Simulation summary

- LiBC5, (010) film, thickness ≈ 12 Å, indexed as {10-10} in the underlying hexagonal cell: DFT-PBE ionization energy 5.22 eV
- tetragonal ZrO2, (100) facet, 3.6 Å slab: DFT-PBEsol ionization energy 6.14 eV
- rhombohedral CdCl2 (space group R-3m), sheet, 1-layer: SCAN ionization energy 8.37 eV
- In2SeS (space group Cm), sheet, 2 layers: PBE+D3(BJ) (remark: doubtful) ionization energy 5.91 eV